Calculated properties

DFT-PBEsol predicts that a (110)-oriented surface of triclinic InAlSe<sub>2</sub> [#2] (14.1 Å thick film) has an electron affinity (EA) of 4.0 eV.
DFT (LDA) predicts that a film, in (001) orientation, of CdSn<sub>4</sub>Se<sub>5</sub> (~15 Å slab cut parallel to {100} of the cubic parent structure, with S occupying the outermost Se sites) has a density of states within about 0.2 eV of the Fermi energy of 0.151 states/eV per atom.
DFT-PBEsol gives triclinic Pd<sub>4</sub>NiPt [#1] a density of states within about 0.4 eV of the Fermi energy of 1.623 states/eV per atom, a spin polarization near E<sub>F</sub> of -33.80 % and a largest on-site spin moment of 0.961 μB.
DFT-PBEsol predicts that tin replacing titanium (14-fold site) in tetragonal Ti<sub>6</sub>In<sub>2</sub>N [#123] (dopant: Sn, 16.7%) has a density of states within about 0.4 eV of the Fermi energy of 1.078 states/eV per atom.
DFT-PBEsol predicts that a (311)-oriented surface of cubic WRh<sub>3</sub> [#221] (10.4 Å thick film) has a work function φ of 4.7 eV.
DFT-r2SCAN predicts that hexagonal Au<sub>2</sub>Ag<sub>7</sub> [#189] has a density of states within about 0.4 eV of the Fermi energy of 0.259 states/eV per atom.
OFR2 gives tetragonal CoPt<sub>8</sub> [#139] (remark: doubtful: it includes the strain energy of another functional's geometry) a formation energy of 0.0 eV per atom.
MACE-MPA-0+D3(BJ) (machine-learned potential) gives MgCdTeS [Cm] a formation energy of -0.8 eV per atom.